Calculated properties

Task: estimate the phonons alone in r²SCAN, at 300 K result for B2IrLa2Rh [P21].
Answer: electron λ_mfp (300 K, r2SCAN) 5.7 nm